Task: estimate the r²SCAN result for interstitial phosphorus (P<sub>i</sub>) in titanium nitride (Fm-3m) (minimum-energy configuration, P_N plus kicked-out N, P coordination 6 Ti + 2 N, off-lattice host N, μ_P from PH<sub>3</sub> (reactant) and H<sub>2</sub> (product)) (remark: not checked against measurements; the small cell strains the interstitial, raising its energy).
Answer: solution energy (without zero-point energy) 8.41 eV and solution energy (with zero-point energy) 8.26 eV

Q: What does optB86b-vdW on r²SCAN geometries give for magnesium on the titanium site (Mg<sub>Ti</sub>) in Ti<sub>2</sub>AlC (P6<sub>3</sub>/mmc) (remark: not checked against measurements)?
A: The solution energy (against bulk Mg and bulk Ti) is 2.47 eV.

Task: estimate the PBEsol on r²SCAN geometries result for interstitially incorporated Mn in amorphous Al<sub>2</sub>O<sub>3</sub> (q = 0, ensemble mean over amorphous models, lowest-energy site in each) (remark: not checked against measurements; a learned potential made the glass; an electronic state is unsure).
Answer: solution energy (against bulk Mn) 3.15 eV and solution energy (against a free Mn atom) -1.41 eV

Q: What does rev-vdW-DF2 on r²SCAN+rVV10 geometries give for one Ar atom in amorphous-phase Na<sub>2</sub>Si<sub>2</sub>O<sub>5</sub> (lowest-energy solute site in one amorphous cell, centred 2.35 Å from the nearest atom of the solute-free host, minimum solute–host separation r(Ar–Na) = 2.73 Å) (remark: not checked against measurements; a learned potential made the glass)?
A: The solution energy (from the free gas, negative if bound) is 0.52 eV.

Task: estimate the PBEsol on r²SCAN geometries result for platinum on the nickel site (Pt<sub>Ni</sub>) in Ni<sub>2</sub>Al<sub>3</sub> (P-3m1) (Δμ<sub>i</sub> ≤ 0 and vacancy E<sub>f</sub> ≥ 0 as the only bounds on the rich limits, no limits from other compounds) (remark: not checked against measurements).
Answer: solution energy (Ni-rich, Pt from bulk Pt) -0.72 eV and solution energy (Al-rich, Pt from bulk Pt) -2.28 eV

Task: estimate the PBEsol on r²SCAN geometries result for vanadium on the silicon site in niobium disilicide (P6<sub>2</sub>22) (Δμ<sub>i</sub> ≤ 0 and vacancy E<sub>f</sub> ≥ 0 as the only bounds on the rich limits, no limits from other compounds) (remark: not checked against measurements).
Answer: solution energy (Nb-rich, V from bulk V) 0.78 eV and solution energy (Si-rich, V from bulk V) 1.77 eV

Task: estimate the r²SCAN result for O at a vacancy trap on the N sublattice of diniobium nitride (P-31m) (lowest-energy N site, O coordinated by 6 Nb, vacancy formation energy included, O referenced to O<sub>2</sub> gas and N to the pure element) (remark: not checked against measurements).
Answer: solution energy (without zero-point energy) -0.75 eV and solution energy (with zero-point energy) -0.72 eV

Task: estimate the RPBE on r²SCAN geometries result for beryllium on the vanadium site (Be<sub>V</sub>) in vanadium aluminum carbide (P6<sub>3</sub>/mmc) (remark: not checked against measurements).
Answer: solution energy (against bulk Be and bulk V) 1.94 eV

Q: What does optB86b-vdW on r²SCAN geometries give for Ge on Ti's site in TiTaN2 (I41/amd) (an ordered alloy) (remark: not checked against measurements)?
A: The solution energy (against bulk Ge and bulk Ti) is 5.44 eV.

Task: estimate the r²SCAN+rVV10 on rescaled r²SCAN geometries result for P at a vacancy trap on the Al sublattice of Ru<sub>2</sub>Al<sub>3</sub> (I4/mmm) (lowest-energy V_Al site, P coordination: 5 Ru + 5 Al, incl. E<sub>f</sub>(V_Al), μ_P from PH<sub>3</sub> with H<sub>2</sub> released, μ_Al from pure Al) (remark: not checked against measurements).
Answer: solution energy (without zero-point energy) -0.29 eV and solution energy (with zero-point energy from r2SCAN) -0.48 eV

Task: estimate the r²SCAN result for yttrium on the tantalum site (Y<sub>Ta</sub>) in tantalum nitride (P-6m2) (remark: not checked against measurements).
Answer: solution energy (against bulk Y and bulk Ta) 1.69 eV

Task: estimate the PBEsol on r²SCAN geometries result for indium on the carbon site (In<sub>C</sub>) in niobium carbide (Fm-3m) (remark: not checked against measurements; the ideal crystal is unstable in this method).
Answer: solution energy (against bulk In and diamond) 6.73 eV

Task: estimate the PBEsol on r²SCAN geometries result for interstitial silver (Ag<sub>i</sub>) in hafnium diboride (P6/mmm) (remark: not checked against measurements; may not be converged with the cell's size; it pushes an atom of B off its site).
Answer: solution energy (against bulk Ag) 10.62 eV

Q: What does optB86b-vdW on r²SCAN geometries give for calcium on the aluminum site (Ca<sub>Al</sub>) in copper dialuminide (I4/mcm) (Δμ<sub>i</sub> ≤ 0 and vacancy E<sub>f</sub> ≥ 0 as the only bounds on the rich limits, no limits from other compounds) (remark: not checked against measurements)?
A: The solution energy (Cu-rich, Ca from bulk Ca) is -0.23 eV and the solution energy (Al-rich, Ca from bulk Ca) is 0.01 eV.

Q: What does r²SCAN give for iron on the silicon site (Fe<sub>Si</sub>) in rhodium silicide (Pnma) (Δμ<sub>i</sub> ≤ 0 and vacancy E<sub>f</sub> ≥ 0 as the only bounds on the rich limits, no limits from other compounds) (remark: not checked against measurements)?
A: The solution energy (Rh-rich, Fe from bulk Fe) is 0.87 eV and the solution energy (Si-rich, Fe from bulk Fe) is 2.57 eV.

Task: estimate the r²SCAN+rVV10 on rescaled r²SCAN geometries result for He at a vacancy trap on the Ru sublattice of ruthenium dioxide (P4<sub>2</sub>/mnm) (He with 6 O in its coordination shell, energy to create the vacancy included, uptake from He gas, Ru removed to a pure Ru reservoir) (remark: not checked against measurements; run without spin, though r2SCAN would give the crystal moments).
Answer: solution energy (without zero-point energy) 4.57 eV and solution energy (with zero-point energy from r2SCAN) 4.65 eV

Task: estimate the HSE06 on r²SCAN geometries result for an extra Sc atom in organosilicate glass (SiCOH) with one methyl group to each Si (charge 0, mean over cells' lowest sites) (remark: not checked against measurements; the glass is a bond-switching model).
Answer: solution energy (against a free Sc atom) -2.02 eV

Q: What does RPBE on r²SCAN geometries give for interstitially incorporated Bi in amorphous Ta<sub>50</sub>Si<sub>20</sub>N<sub>30</sub> (atom relaxed after insertion at the largest voids, unweighted mean over sites) (remark: not checked against measurements; a learned potential made the glass; an estimate, as the glass settled further at some sites)?
A: The solution energy (against bulk Bi) is 2.22 eV.

Q: What does PBEsol on r²SCAN geometries give for beryllium on the zirconium site (Be<sub>Zr</sub>) in zirconium nitride (Fm-3m) (Δμ<sub>i</sub> ≤ 0 and vacancy E<sub>f</sub> ≥ 0 as the only bounds on the rich limits, no limits from other compounds) (remark: not checked against measurements)?
A: The solution energy (Zr-rich, Be from bulk Be) is 2.80 eV and the solution energy (N-rich, Be from bulk Be) is -0.17 eV.

Q: What does r²SCAN give for interstitial platinum (Pt<sub>i</sub>) in tantalum hemicarbide (P-3m1) (remark: not checked against measurements)?
A: The solution energy (against bulk Pt) is 5.36 eV.

Q: What does PBEsol on rescaled r²SCAN geometries give for interstitial bromine (Br<sub>i</sub>) in iridium monosilicide (Pnma) (lowest-energy site, Br referenced to HBr with H<sub>2</sub> as by-product) (remark: not checked against measurements; the lowest interstitial has a host atom off its site, which may take a high barrier to reach; the small cell strains the interstitial, raising its energy)?
A: The solution energy (without zero-point energy) is 6.11 eV and the solution energy (with zero-point energy from r2SCAN) is 6.11 eV.

Task: estimate the r²SCAN result for interstitially incorporated Co in amorphous As<sub>2</sub>Se<sub>3</sub> (q = +2, midgap Fermi level, mean over the most stable site in each supercell) (remark: not checked against measurements; a learned potential made the glass; the guest binds to a flaw of the glass in some cells).
Answer: solution energy (against bulk Co) 0.76 eV and solution energy (against a free Co atom) -3.86 eV

Task: estimate the PBEsol on r²SCAN geometries result for an extra Ga atom in amorphous W4N (relaxed from the largest voids, mean over sites) (remark: not checked against measurements; a learned potential made the glass; the glass settled further at some sites).
Answer: solution energy (against bulk Ga) 0.55 eV

Q: What does r²SCAN+rVV10 give for one He atom in amorphous MgAl2O4 (at one cell's lowest site, centred 2.5 Å from the nearest atom of the undisturbed glass, closest contact He to Mg 2.51 Å) (remark: not checked against measurements; a learned potential made the glass)?
A: The solution energy (from the free gas, negative if bound) is 0.05 eV and the zero-point correction to the solution energy is 0.04 eV.

Task: estimate the DD-PBE0 on r²SCAN geometries result for a single W atom inserted into an amorphous SiN:H network with 20 at.% H (q = +1, midgap Fermi level, mean over the most stable site in each supercell) (remark: not checked against measurements; the glass is a bond-switching model).
Answer: solution energy (against a free W atom) -4.79 eV

Q: What does r²SCAN give for interstitial boron (B<sub>i</sub>) in pentatitanium trisilicide (P6<sub>3</sub>/mcm) (minimum-energy position, 6 Ti around B, α-B (rhombohedral) as the B source) (remark: not checked against measurements)?
A: The solution energy (without zero-point energy) is -1.07 eV.

Q: What does PBEsol on rescaled r²SCAN geometries give for N at a vacancy trap on the Nb sublattice of niobium trialuminide (I4/mmm) (N neighboring 5 Al, incl. Nb vacancy formation, μ_N from NH<sub>3</sub> with H<sub>2</sub> as product, μ_Nb from pure Nb) (remark: not checked against measurements)?
A: The solution energy (without zero-point energy) is 3.01 eV and the solution energy (with zero-point energy from r2SCAN) is 2.59 eV.

Q: What does RPBE on r²SCAN geometries give for interstitial cadmium (Cd<sub>i</sub>) in titanium monosilicide (Pnma) (remark: not checked against measurements; it pushes an atom of Si off its site)?
A: The solution energy (against bulk Cd) is 5.57 eV.

Task: estimate the PBEsol on r²SCAN geometries result for an extra Ta atom in amorphous Si2N2O (charge +1, Fermi level at mid-gap, mean over cells' lowest sites) (remark: not checked against measurements; a learned potential made the glass; the guest binds to a flaw of the glass in some cells; the glass settled further in some cells; this method may prefer other sites).
Answer: solution energy (against bulk Ta) 1.96 eV and solution energy (against a free Ta atom) -6.97 eV

Q: What does DD-PBE0 on r²SCAN geometries give for interstitially incorporated Rh in amorphous Al<sub>3</sub>O<sub>3</sub>N (q = +3, midgap Fermi level, mean over the most stable site in each supercell) (remark: not checked against measurements; a learned potential made the glass; the glass settled further in some cells; an electronic state is unsure)?
A: The solution energy (against a free Rh atom) is -0.08 eV.

Q: What does DD-PBE0 on r²SCAN geometries give for interstitially incorporated Pt in amorphous HfO<sub>2</sub> (q = +2, midgap Fermi level, mean over the most stable site in each supercell) (remark: not checked against measurements; a learned potential made the glass; the glass settled further in some cells)?
A: The solution energy (against a free Pt atom) is -2.60 eV.

Q: What does optB86b-vdW on r²SCAN geometries give for yttrium on the tantalum site (Y<sub>Ta</sub>) in Ta<sub>4</sub>N<sub>5</sub> (I4/m) (remark: not checked against measurements)?
A: The solution energy (against bulk Y and bulk Ta) is -0.29 eV.